{"formula": "GaZn2Cu3", "sg": "P3m1, #156", "xc": "r2SCAN", "spin polarization P of the electric current (P < 0 for minority spin) [%]": 0.00, "minimum plasma frequency over all directions [eV]": 4.00, "maximum directional plasma frequency ω_p,max [eV]": 4.53, "ρλ figure of merit [10⁻¹⁶ Ω m²]": 27.5, "(ρλ)_min (best transport axis) [10⁻¹⁶ Ω m²]": 23.1, "worst-axis ρλ product [10⁻¹⁶ Ω m²]": 30.4}